Simulation summary

Task: estimate the r2SCAN+rVV10 result for the etch step *OH + *OH → *O + H2O(g) (H2O forming from OH and a neighbouring OH; once the site has reacted with 2 HF) on clean m-HfO₂(1̄11) (surface unit cell of 1.31 nm²) (remark: the reference surface relaxed to a lower form; the saddle covers only a later part of the step).
Answer: O-H distance at the transition state (a bond that the reaction forms) 1.16 Å, O-H distance at the transition state (a bond that the reaction breaks) 1.30 Å, O-Hf distance at the transition state (a bond that the reaction breaks, shorter of two) 2.12 Å, O-Hf distance at the transition state (a bond that the reaction breaks, longer of two) 3.36 Å and lower bound on the transition state's imaginary frequency 922 cm-1

Q: What does r2SCAN+rVV10 give for the reaction O-AlMeCl* + O → O-AlCl(CH2)* + OH (hydrogen abstraction by a radical; following O-H* + AlMe2Cl → O-AlMeCl* + CH4; the grafted Al is bonded to one O and two OH of the surface) on hydroxylated α-Al2O3(0001), with 15.3 bridging OH per nm² (1.37 nm² cell)?
A: The O-H distance at the transition state (a bond that the reaction forms) is 1.77 Å, the C-H distance at the transition state (a bond that the reaction breaks) is 1.12 Å and the lower bound on the transition state's imaginary frequency is 237 cm-1.

Q: What does r2SCAN+rVV10 give for the etch step *OH + *OH → *O + H2O(g) (H2O forming from OH and a neighbouring OH; once the site has reacted with 2 HF) on bare monoclinic ZrO2(001) (1.07 nm² cell) (remark: the surface is metastable, as it has a lower form)?
A: The O-H distance at the transition state (a bond that the reaction forms) is 0.97 Å, the O-H distance at the transition state (a bond that the reaction breaks) is 2.29 Å, the O-Zr distance at the transition state (a bond that the reaction breaks, shorter of two) is 2.27 Å and the O-Zr distance at the transition state (a bond that the reaction breaks, longer of two) is 3.12 Å.